the reaction Al(CH3)2* + TaBr5* → Al(CH3)2Br* + TaBr4* on Al-terminated Al3Ta(110) by r2SCAN+rVV10//rev-vdW-DF2 (remark: this method puts whole depositions too far uphill) -> energy of reaction with all species adsorbed separately -1.48 eV
Cl occupying the oxygen site in a-InGaZnO4 cooled from the melt at 3 K/ps, O site, original bond lengths Ga–O 1.88 Å, Zn–O 2.02 and 2.10 Å, In–O 2.29 Å by DD-PBE0 (remark: a learned potential made the glass; not checked against measurements; one site in one model; includes a lasting rearrangement of the glass) -> incorporation energy of ½Cl2 into the O vacancy (initial charge 0, final charge +1, Fermi energy at the CBM, negative if exothermic) -1.84 eV, incorporation energy of ½Cl2 into the O vacancy (initial charge +2, final charge +1, Fermi energy at the CBM, negative if exothermic) -2.23 eV
gaseous W(C6H6)(CO)2, name: (benzene)dicarbonyltungsten by B2GP-PLYP-D3(BJ)//ωB97X-D3(BJ) -> singlet–triplet electronic energy gap (ET − ES) 0.46 eV
clean Si0.75Ge0.25(001)-2×1, band of the rock of SiH2 bonded to two Si (mixed with the wag of H bonded to two Si; motion of the slab's own bonds; the higher in wavenumber of 2 such; one mode per cell) at the reacting site after the step Si2H6(g) → Si2H5* + H* (at the two atoms of one dimer (bare Si and bare Si)), in-plane cell area of 2.4 nm² by rev-vdW-DF2 (remark: not checked against measurements; the product may have lower forms) -> IR intensity per cell from the dynamic dipole normal to the surface 2.5 km/mol